DFT results

| Compound | Case | Method | Remark | Result |
|---|---|---|---|---|
| reaction Hf(N(CH3)2)4(NH2)* = Hf(N(CH3)2)4* + NH2* on the HfN(100) surface terminated by Hf/N | - | harmonic transition-state theory on r2SCAN+rVV10//rev-vdW-DF2 | the same calculation in rev-vdW-DF2 missed its lab check on barriers | log10 of the forward rate constant in s⁻¹ (200 °C) 1.5; log10 of the forward rate constant in s⁻¹ (300 °C) 3.6; log10 of the forward rate constant in s⁻¹ (400 °C) 5.0; log10 of the backward rate constant in s⁻¹ (300 °C, per site at unit coverages) 9.2 |
| the reaction Rh(cod)(Cp)* → Rh(Cp)* + cod* on Rh(211) precovered with 7.9 O per nm² | 1.78 nm² cell, cod: 1,5-cyclooctadiene | harmonic transition-state theory on RPBE//rev-vdW-DF2 | the surface itself rearranges; the layer rearranges into a higher form than its reference, and a lower one may exist; an adsorbate's ring lies on the surface, and has nearly left its metal; DFT didn't follow the whole path; may be too fast, as any rise to the separated fragments isn't counted; the reactant is unbound in this method, so this means little | log10 of the forward rate constant in s⁻¹ (200 °C) 13.0; log10 of the forward rate constant in s⁻¹ (300 °C) 13.1; log10 of the forward rate constant in s⁻¹ (400 °C) 13.1 |
| the reaction Mo(CH2CHCH2)Cp(CO)2* → Mo(CH2CCH2)Cp(CO)2* + H* on Mo(321) precovered with 10.8 NH per nm² | 1.67 nm² cell | harmonic transition-state theory on r2SCAN+rVV10//rev-vdW-DF2 | the same calculation in rev-vdW-DF2 missed its lab check on clean surfaces' barriers; an adsorbed state may be short-lived; it may split as it lands; may be too fast, as any rise to the separated fragments isn't counted | log10 of the forward rate constant in s⁻¹ (200 °C) 1.6; log10 of the forward rate constant in s⁻¹ (300 °C) 3.5; log10 of the forward rate constant in s⁻¹ (400 °C) 4.8 |
| decomposition of Co(CO)3(NO)* to Co(CO)3* + NO* on H-covered Al/Co-terminated CoAl(110) at 4.4 H/nm² | simulation cell of 0.91 nm² in the surface plane | harmonic transition-state theory on r2SCAN+rVV10//rev-vdW-DF2 | the same calculation in rev-vdW-DF2 missed its lab check on clean surfaces' barriers; the program warned about an electronic state; the slab's lower magnetic state isn't used; may be too fast, as any rise to the separated fragments isn't counted | log10 of the forward rate constant in s⁻¹ (200 °C) 2.7; log10 of the forward rate constant in s⁻¹ (300 °C) 4.6; log10 of the forward rate constant in s⁻¹ (400 °C) 5.9; log10 of the reaction probability per collision from the gas (300 °C, if the layer doesn't block it) 0.0 |
| F transfer from adsorbed SiF2N(CH3)2 to the Mo/Si-terminated tetragonal MoSi2(110) surface to give SiFN(CH3)2* and F* | - | harmonic transition-state theory on RPBE//rev-vdW-DF2 | - | log10 of the forward rate constant in s⁻¹ (200 °C) 4.2; log10 of the forward rate constant in s⁻¹ (300 °C) 6.0; log10 of the forward rate constant in s⁻¹ (400 °C) 7.2; log10 of the backward rate constant in s⁻¹ (300 °C, per site at unit coverages) 11.2 |
| the reaction SiH2Cl2* → SiH2Cl* + Cl* on Co/Si-terminated CoSi(100) precovered with 0.6 iPr-dad per nm² | 1.56 nm² cell, iPr-dad: 1,4-diisopropyl-1,4-diazabutadiene | harmonic transition-state theory on optB88-vdW//rev-vdW-DF2 | the same calculation in rev-vdW-DF2 missed its lab check on clean surfaces' barriers; an adsorbed state may be short-lived; the barrier may be far too high, as the path may not begin at the reactant's lowest pose | log10 of the forward rate constant in s⁻¹ (200 °C) 7.5; log10 of the forward rate constant in s⁻¹ (300 °C) 8.4; log10 of the forward rate constant in s⁻¹ (400 °C) 9.1 |
| reaction Ir(C2H4)2(acac)* → Ir(C2H4)2* + acac* on Ir(111) precovered with 6.2 CH3 per nm² | 1.61 nm² cell, acac: acetylacetonate | harmonic transition-state theory on r2SCAN+rVV10//rev-vdW-DF2 | the same calculation in rev-vdW-DF2 missed its lab check on clean surfaces' barriers; may be too fast, as any rise to the separated fragments isn't counted | log10 of the forward rate constant in s⁻¹ (200 °C) 1.0; log10 of the forward rate constant in s⁻¹ (300 °C) 2.6; log10 of the forward rate constant in s⁻¹ (400 °C) 3.6; log10 of the reaction probability per collision from the gas (300 °C, if the layer doesn't block it) -8.7 |
| reaction Zr(CH3O)(MeCp)2(CH3)* + H* → Zr(CH3O)(MeCp)2* + CH4* on Si-terminated ZrSi2(021) (axes c < a < b) | - | harmonic transition-state theory on RPBE//rev-vdW-DF2 | the saddle is only one stage's, and another may be higher; DFT didn't follow the whole path | log10 of the forward rate constant in s⁻¹ (200 °C, per site at unit coverages) -0.9; log10 of the forward rate constant in s⁻¹ (300 °C, per site at unit coverages) 1.7; log10 of the forward rate constant in s⁻¹ (400 °C, per site at unit coverages) 3.5; log10 of the backward rate constant in s⁻¹ (300 °C, per site at unit coverages) -1.1 |
| CH3OH* dissociation to CH2OH* and H* on Ru(0001) with 1.9 preadsorbed methylcyclopentadienyl groups per nm² | simulation cell of 1.59 nm² in the surface plane | harmonic transition-state theory on rev-vdW-DF2 | this method missed its lab check on clean surfaces' barriers | log10 of the forward rate constant in s⁻¹ (200 °C) 6.7; log10 of the forward rate constant in s⁻¹ (300 °C) 7.6; log10 of the forward rate constant in s⁻¹ (400 °C) 8.2; log10 of the backward rate constant in s⁻¹ (300 °C, per site at unit coverages) 4.4 |
| reaction Pt(CH2CHCH2)2* → Pt(CH2CHCH2)* + CH2CHCH2* on Si-terminated PtSi(011) (axes b < a < c) precovered with 5.7 I per nm² | simulation cell of 1.58 nm² in the surface plane | harmonic transition-state theory on optB88-vdW//rev-vdW-DF2 | the same calculation in rev-vdW-DF2 missed its lab check on clean surfaces' barriers; the surface itself rearranges; the layer rearranges into a higher form than its reference, and a lower one may exist; an adsorbed state may be short-lived; may be too fast, as any rise to the separated fragments isn't counted | log10 of the forward rate constant in s⁻¹ (200 °C) 11.2; log10 of the forward rate constant in s⁻¹ (300 °C) 11.6; log10 of the forward rate constant in s⁻¹ (400 °C) 11.9 |
| the reaction SiCl4* → SiCl3* + Cl* on Si-terminated NbSi2(10-12) precovered with 13.7 Si per nm² | 1.53 nm² cell | harmonic transition-state theory on r2SCAN+rVV10//rev-vdW-DF2 | the same calculation in rev-vdW-DF2 missed its lab check on clean surfaces' barriers; the layer has a lower arrangement that the search missed; may be too fast, as any rise to the separated fragments isn't counted | log10 of the forward rate constant in s⁻¹ (200 °C) 7.4; log10 of the forward rate constant in s⁻¹ (300 °C) 8.2; log10 of the forward rate constant in s⁻¹ (400 °C) 8.8; log10 of the reaction probability per collision from the gas (300 °C) -3.9 |
| surface reaction Ni(CH2CHCH2)(CH2CHCH)_ads → Ni(CH2CHCH2)_ads + CH2CHCH_ads on NiAl(100), Al termination | - | harmonic transition-state theory on RPBE//rev-vdW-DF2 | - | log10 of the forward rate constant in s⁻¹ (200 °C) 7.3; log10 of the forward rate constant in s⁻¹ (300 °C) 8.4; log10 of the forward rate constant in s⁻¹ (400 °C) 9.2; log10 of the backward rate constant in s⁻¹ (300 °C, per site at unit coverages) 4.1 |
| Co(CO)4* → Co(CO)3* + CO* on CoSi2(111) with Si termination and a N(CH3)2 precoverage of 2.7 per nm² | simulation cell of 1.12 nm² in the surface plane | harmonic transition-state theory on optB88-vdW//rev-vdW-DF2 | the same calculation in rev-vdW-DF2 missed its lab check on clean surfaces' barriers; may be too fast, as any rise to the separated fragments isn't counted | log10 of the forward rate constant in s⁻¹ (200 °C) 8.4; log10 of the forward rate constant in s⁻¹ (300 °C) 9.2; log10 of the forward rate constant in s⁻¹ (400 °C) 9.7; log10 of the reaction probability per collision from the gas (300 °C, if the layer doesn't block it) 0.0 |
| Ni–Cl bond scission of NiCl* to Ni* + Cl* over the Al termination of Ni2Al3(10-11) | - | harmonic transition-state theory on RPBE//rev-vdW-DF2 | - | log10 of the forward rate constant in s⁻¹ (200 °C) 8.9; log10 of the forward rate constant in s⁻¹ (300 °C) 9.5; log10 of the forward rate constant in s⁻¹ (400 °C) 10.0; log10 of the backward rate constant in s⁻¹ (300 °C, per site at unit coverages) 10.5 |
| the reaction Si3H8* → SiH3SiHSiH3* + H* on Ni-terminated δ-Ni2Si(100) (axes b < a < c) precovered with 2.9 PF3 per nm² | 1.05 nm² cell | harmonic transition-state theory on rev-vdW-DF2 | this method missed its lab check on clean surfaces' barriers; the layer rearranges into a higher form than its reference, and a lower one may exist; an adsorbate has partly split; it may split as it lands | log10 of the forward rate constant in s⁻¹ (200 °C) 12.4; log10 of the forward rate constant in s⁻¹ (300 °C) 12.5; log10 of the forward rate constant in s⁻¹ (400 °C) 12.7 |
| the reaction Cu(C2H5)* → Cu* + C2H5* on Al/Cu-terminated θ-CuAl2(101) | - | harmonic transition-state theory on r2SCAN+rVV10//rev-vdW-DF2 | the same calculation in rev-vdW-DF2 missed its lab check on barriers | log10 of the forward rate constant in s⁻¹ (200 °C) 11.9; log10 of the forward rate constant in s⁻¹ (300 °C) 12.0; log10 of the forward rate constant in s⁻¹ (400 °C) 12.1; log10 of the backward rate constant in s⁻¹ (300 °C, per site at unit coverages) 9.9 |
| reaction TiCp2* → Ti(cyclo[CCHCHCHCH])(Cp)* + H* on Si/Ti-terminated Ti5Si3(0001) | - | harmonic transition-state theory on r2SCAN+rVV10//rev-vdW-DF2 | the same calculation in rev-vdW-DF2 missed its lab check on barriers; run without spin, with rev-vdW-DF2's change with spin added; the program warned about an electronic state | log10 of the forward rate constant in s⁻¹ (200 °C) 5.7; log10 of the forward rate constant in s⁻¹ (300 °C) 6.9; log10 of the forward rate constant in s⁻¹ (400 °C) 7.7 |
| Al(C2H5)3* dissociation to Al(C2H5)2* and C2H5* on Al–Rh-terminated RhAl(110) with an adlayer of 15.8 Al atoms nm⁻² | simulation cell of 1.01 nm² in the surface plane | harmonic transition-state theory on r2SCAN+rVV10//rev-vdW-DF2 | the same calculation in rev-vdW-DF2 missed its lab check on clean surfaces' barriers; the surface itself rearranges; may be too fast, as any rise to the separated fragments isn't counted | log10 of the forward rate constant in s⁻¹ (200 °C) 12.2; log10 of the forward rate constant in s⁻¹ (300 °C) 12.3; log10 of the forward rate constant in s⁻¹ (400 °C) 12.3; log10 of the reaction probability per collision from the gas (300 °C) 0.0 |
| HF* dissociation step to F* + H* on IrAl(110), Al/Ir termination, 11.7 F per nm² precoverage | simulation cell of 1.02 nm² in the surface plane | harmonic transition-state theory on rev-vdW-DF2 | this method missed its lab check on clean surfaces' barriers; the surface itself rearranges; the layer rearranges into a lower form than its reference; the layer has a lower arrangement that the search missed; counts from the reactant's rearranged layer; the top may be too high, as its layer is in a higher form than the reactant's; may include a further rebuilding of the surface | log10 of the forward rate constant in s⁻¹ (200 °C) 7.7; log10 of the forward rate constant in s⁻¹ (300 °C) 8.7; log10 of the forward rate constant in s⁻¹ (400 °C) 9.4 |
| SiH3CH3* dissociation to SiH2CH3* + H* on the Si-terminated (011) surface of MnP-type RhSi, axes ordered b < a < c, with a precoverage of 12.6 Si per nm² | simulation cell of 1.58 nm² in the surface plane | harmonic transition-state theory on r2SCAN+rVV10//rev-vdW-DF2 | the same calculation in rev-vdW-DF2 missed its lab check on clean surfaces' barriers; the search may have missed a lower arrangement of the layer | log10 of the forward rate constant in s⁻¹ (200 °C) 6.9; log10 of the forward rate constant in s⁻¹ (300 °C) 7.7; log10 of the forward rate constant in s⁻¹ (400 °C) 8.3; log10 of the backward rate constant in s⁻¹ (300 °C, per site at unit coverages) 0.1; log10 of the reaction probability per collision from the gas (300 °C) -4.4 |
| dissociation of adsorbed Si3H8 into SiH3SiHSiH3* and H* on Si-terminated NiSi2(111) bearing 5.2 CH2CHCH2 per nm² | simulation cell of 1.15 nm² in the surface plane | harmonic transition-state theory on rev-vdW-DF2 | this method missed its lab check on clean surfaces' barriers; the surface itself rearranges; the layer has a lower arrangement that the search missed; the layer rearranges into a lower form than its reference; the search may have missed a lower arrangement of the layer; the barrier may be too low, as DFT didn't follow the whole path | log10 of the forward rate constant in s⁻¹ (200 °C) -3.4; log10 of the forward rate constant in s⁻¹ (300 °C) -0.8; log10 of the forward rate constant in s⁻¹ (400 °C) 0.9; log10 of the backward rate constant in s⁻¹ (300 °C, per site at unit coverages) 5.0 |
| the reaction TaCl5* → TaCl4* + Cl* on Si-terminated TaSi2(10-12) precovered with 7.9 Cl per nm² | 1.53 nm² cell | harmonic transition-state theory on optB88-vdW//rev-vdW-DF2 | the same calculation in rev-vdW-DF2 missed its lab check on clean surfaces' barriers; the surface itself rearranges; the layer rearranges into a lower form than its reference; the layer has a lower arrangement that the search missed; the saddle has no imaginary mode on a rigid slab; counts from the reactant's rearranged layer; the top may be too high, as its layer is in a higher form than the reactant's; may include a further rebuilding of the surface; may be too fast, as any rise to the separated fragments isn't counted | log10 of the forward rate constant in s⁻¹ (200 °C) -7.7; log10 of the forward rate constant in s⁻¹ (300 °C) -4.3; log10 of the forward rate constant in s⁻¹ (400 °C) -1.9 |
| adsorbed CF3C(O)CHC(CF2)OH → adsorbed CF2C(O)CHC(CF3)O + adsorbed H on η2-CuAl(001) with Al/Cu termination, lattice axes labelled so that b < c < a | - | harmonic transition-state theory on r2SCAN+rVV10//rev-vdW-DF2 | the same calculation in rev-vdW-DF2 missed its lab check on barriers; the surface itself rearranges | log10 of the forward rate constant in s⁻¹ (200 °C) 7.4; log10 of the forward rate constant in s⁻¹ (300 °C) 8.4; log10 of the forward rate constant in s⁻¹ (400 °C) 9.1; log10 of the backward rate constant in s⁻¹ (300 °C, per site at unit coverages) -1.2 |
| reaction SiH3Cl* → SiH3* + Cl* on Si-terminated C54-TiSi2(111) precovered with 3.9 (Cp) per nm² | simulation cell of 1.82 nm² in the surface plane | harmonic transition-state theory on RPBE//rev-vdW-DF2 | the layer has a lower arrangement that the search missed; the surface itself rearranges; DFT didn't follow the whole path; the reactant is unbound in this method, so this means little | log10 of the forward rate constant in s⁻¹ (200 °C) -4.8; log10 of the forward rate constant in s⁻¹ (300 °C) -2.0; log10 of the forward rate constant in s⁻¹ (400 °C) -0.1 |
| the reaction CH3NH2* → CH3NH* + H* on Pt(111) | - | harmonic transition-state theory on RPBE//rev-vdW-DF2 | - | log10 of the forward rate constant in s⁻¹ (200 °C) 0.9; log10 of the forward rate constant in s⁻¹ (300 °C) 3.0; log10 of the forward rate constant in s⁻¹ (400 °C) 4.6; log10 of the backward rate constant in s⁻¹ (300 °C, per site at unit coverages) 8.6; log10 of the reaction probability per collision from the gas (300 °C) -8.8 |
| H abstraction from adsorbed Hacac, leaving acac* and H*, on the (110) surface of Al/Ru-terminated RuAl | Hacac: acetylacetone (enol), acac: acetylacetonate | harmonic transition-state theory on RPBE//rev-vdW-DF2 | - | log10 of the forward rate constant in s⁻¹ (200 °C) 10.3; log10 of the forward rate constant in s⁻¹ (300 °C) 10.8; log10 of the forward rate constant in s⁻¹ (400 °C) 11.2; log10 of the backward rate constant in s⁻¹ (300 °C, per site at unit coverages) 3.2; log10 of the reaction probability per collision from the gas (300 °C) -9.5 |
| reaction WCp2* → W(Cp)* + (Cp)* on W(110) | - | harmonic transition-state theory on RPBE//rev-vdW-DF2 | an adsorbate's ring lies on the surface, and has nearly left its metal | log10 of the forward rate constant in s⁻¹ (200 °C) 5.4; log10 of the forward rate constant in s⁻¹ (300 °C) 6.8; log10 of the forward rate constant in s⁻¹ (400 °C) 7.8 |
| reaction Ti(C6H6)2* → Ti(cyclo[CCHCHCHCHCH])(C6H6)* + H* on N/Ti-terminated TiN(100) | - | harmonic transition-state theory on optB88-vdW//rev-vdW-DF2 | the same calculation in rev-vdW-DF2 missed its lab check on barriers; the barrier may be too low, as DFT didn't follow the whole path | log10 of the forward rate constant in s⁻¹ (200 °C) 3.3; log10 of the forward rate constant in s⁻¹ (300 °C) 5.0; log10 of the forward rate constant in s⁻¹ (400 °C) 6.1; log10 of the backward rate constant in s⁻¹ (300 °C, per site at unit coverages) 2.9; log10 of the reaction probability per collision from the gas (300 °C) -2.8 |